First-principles data

r2SCAN+rVV10 gives Hf3Te2 (I4/mmm, No. 139) a density of 10.60 g/cm³, an energy above competing phases of -30 meV/atom, a cohesive energy of 5.72 eV/atom and a states at Fermi level of 0.38 per eV per atom.
r2SCAN gives Cu4YLu (Imm2, No. 44) a density of 8.39 g/cm³, an energy above competing phases of 3 meV/atom, a cohesive energy of 4.26 eV/atom and a states at Fermi level of 0.58 per eV per atom.
rev-vdW-DF2 gives TlAc2I2 (R-3m) a density of 7.14 g/cm³, an energy above competing phases of 50 meV/atom and a states at Fermi level of 0.50 per eV per atom.
r2SCAN+rVV10 gives V2Pb3O8Cl2 (P2/c, No. 13) a density of 7.01 g/cm³, an energy above competing phases of 66 meV/atom and a cohesive energy of 4.84 eV/atom.